Simulation summary

With DD-r2SCAN, we obtain for a C–C defect pair (C_{Si}–C_{O}) in alpha-quartz silica in P3_221 (most favourable atomic arrangement for each defect charge) (remark: the supercell may bias an open shell's anisotropy; not checked against measurements) a slope of the formation energy with tensile biaxial strain in the (001) plane (charge +1, Fermi level at the valence band top) of 189 meV/%, a slope of the formation energy with tensile strain under uniaxial stress along [100] (charge +1, Fermi level at the valence band top, minimum over orientations) of 43 meV/% and a slope of the formation energy with tensile strain under uniaxial stress along [100] (charge +1, Fermi level at the valence band top, maximum over orientations) of 147 meV/%.